At the ωB97M(2)//PBE0-D3(BJ) level, the gas-phase reaction TaO(NEt2)3 → TaO(NEt2)2 + NEt2 (remark: not checked against measurements) shows a bond dissociation enthalpy at 298 K of 390.9 kJ/mol.
According to r2SCAN-D4//PBE0-D3(BJ), the gas-phase reaction TeMe(OH) → TeMe + OH (remark: not checked against measurements; spin-orbit coupling is treated only roughly) has a bond dissociation enthalpy at 298 K of 251.9 kJ/mol.
According to r2SCAN-D4//PBE0-D3(BJ), the gas-phase reaction Zn(OEt)2 → Zn(OEt) + OEt (remark: not checked against measurements) has a bond dissociation enthalpy at 298 K of 326.4 kJ/mol.
According to ωB97M-V//PBE0-D3(BJ), the gas-phase reaction SiMe3(OMe) → SiMe3 + OMe (remark: not checked against measurements) has a bond dissociation enthalpy at 298 K of 492.1 kJ/mol, a Gibbs energy of reaction at 298 K and 1 bar of 443 kJ/mol, a Gibbs energy of reaction at 500 K and 1 bar of 408 kJ/mol and a Gibbs energy of reaction at 700 K and 1 bar of 373 kJ/mol.
According to ωB97M-V//PBE0-D3(BJ), the gas-phase reaction As(NiPr2)3 → As(NiPr2)2 + NiPr2 (remark: not checked against measurements) has a bond dissociation enthalpy at 298 K of 209.2 kJ/mol, a Gibbs energy of reaction at 298 K and 1 bar of 135 kJ/mol, a Gibbs energy of reaction at 500 K and 1 bar of 87 kJ/mol and a Gibbs energy of reaction at 700 K and 1 bar of 39 kJ/mol.
According to CCSD(T)//PBE0-D3(BJ), the gas-phase reaction Mo(C2Me2)(CO)5 → Mo(C2Me2)(CO)4 + CO (C2Me2: 2-butyne) has a bond dissociation enthalpy at 298 K of 90.7 kJ/mol.
At the PBE0-D3(BJ) level, the gas-phase reaction AlMe2Cl(PMe3) → AlMe2Cl + PMe3 (remark: this method missed its lab check) shows a bond dissociation enthalpy at 298 K of 115.0 kJ/mol and a reaction entropy at 298 K and 1 bar of 163 J/(mol K).
At the r2SCAN-D4//PBE0-D3(BJ) level, the gas-phase reaction CuCl(CNMe) → CuCl + CNMe (CNMe: methyl isocyanide) (remark: this method missed its lab check) shows a bond dissociation enthalpy at 298 K of 257.7 kJ/mol.